Calculated properties

* Dy2O3 [Ia-3], interstitial B: DD-RSH-CAM minimum B–O interatomic distance in charge state -3 1.49 Å